We ran SCAN+rVV10 on Sn2STe [R-3m] and found that its volume is 27.7 Å³/atom.

When Ir3Ge7-type trimolybdenum heptaantimonide (+2% strain applied along the [001] axis) is calculated with r2SCAN, the volume is 22.4 Å³/atom.

When orthorhombic Co3 Cu2 [Fmmm, no. 69] (at 5 GPa) is calculated with PBEsol, the net magnetic moment is 0.97 μB/atom.

We ran LDA on NiAs-type TiSe [P63/mmc] and found that its density of states within about 0.2 eV of the Fermi level is 0.672 states/eV per atom and its mean Fermi velocity is 2.309 10⁵ m/s.

When orthorhombic Mn1 Ni5 Rh1 Ta1 [Pmmm, no. 47] (+1.6% strain applied along the [010] axis) is calculated with SCAN, the reflectance at 589 nm is 61.69 %, the refractive index at 589 nm is 4.637, the extinction coefficient at 589 nm is 4.079, the refractive index at 193 nm is 1.186 and the extinction coefficient at 193 nm is 2.208.

We ran PBEsol on ZrIrAs [P42/mmc] and found that its density of states within about 0.4 eV of the Fermi level is 0.635 states/eV per atom and its energy relative to the F-43m order is 357.0 meV/atom.

When rhombohedral Ag6 Co1 [R-3m, no. 166] is calculated with vdW-DF2 (remark: doubtful: it includes the strain energy of another functional's geometry), the formation energy is 0.31 eV/atom.

When rhombohedral Al2 Ga6 P5 Sb3 [R3m, no. 160] is calculated with PBEsol, the formation energy is -0.22 eV/atom.

We ran rev-vdW-DF2 on orthorhombic Cd2 Ge1 Se4 [Aem2, no. 39] (remark: doubtful: it includes the strain energy of another functional's geometry) and found that its formation energy is -0.37 eV/atom.

We ran rev-vdW-DF2 on rhombohedral Pt1 S4 W1 [R-3m, no. 166] (same cell size and shape as PtWSe$_4$) and found that its density of states within about 0.2 eV of the Fermi level is 0.264 states/eV per atom.

When orthorhombic Co4 Cu4 Ta1 Ti3 [Pmm2, no. 25] is calculated with PBEsol, the density of states within about 0.4 eV of the Fermi level is 0.972 states/eV per atom.

When monoclinic ordered Ga$_{0.4}$Al$_{0.6}$P [Cm, no. 8] is calculated with HSE06, the computed band gap is 2.28 eV.

We ran LDA on tetragonal Cu1 Hf2 Sb3 [P-4m2, no. 115] (remark: doubtful: the k-mesh, or the interpolation on it, may be too coarse) and found that its density of states within about 0.2 eV of the Fermi level is 0.559 states/eV per atom.

We ran LDA on trigonal Ga3 S1 Se2 [P3m1, no. 156] (-1.5% (0001) biaxial strain) and found that its computed smallest direct gap is 1.186 eV.

When monoclinic Al4 Ir3 Ti1 [P2/m, no. 10] is calculated with PBEsol (remark: doubtful: it relaxed to a cell whose proportions differ from the given one's by over 8%), the volume is 14.0 Å³/atom.

We ran PBEsol on GeSi5 [P-3m1] (-1% uniaxial strain along [0001]) and found that its volume is 20.4 Å³/atom.